First-principles data

Calculations on the band of the Si-H stretch of SiH bonded to three Si (2 modes per cell) at the reacting site after the step Si2H6(g) → SiH3* + SiH3* (at two bonded surface atoms (bare Ge and bare Ge)) on otherwise H-terminated Si(110) (lateral cell size 1.3 nm²) with rev-vdW-DF2 (remark: not checked against measurements; the product may have lower forms) yield an absolute IR intensity A per cell (E-field perpendicular to the surface) of 14 km/mol.
Calculations on the band of the O-H stretch of OH bonded to Si (2 modes per cell) at the reacting site before the step O-H* + Mo(NtBu)2(NMe2)2 → O-Mo(NtBu)2(NMe2)* + HNMe2 on SiO2(101) (α-cristobalite, 4.9 single silanols/nm²) (lateral cell size 1.6 nm²) with GGA-PBEsol (remark: not checked against measurements) yield an absolute IR intensity A per cell (E-field perpendicular to the surface) of 2.6 km/mol.